DFT results

crystal	system	method	remark	segregation energy from a substitutional site in bulk WSi2 (negative if bound) (most stable site) [eV]
Sb on Si sites at the (211) twin boundary in C11b WSi₂	1 solute atom per 0.85 nm²	r²SCAN	not checked against measurements	-1.24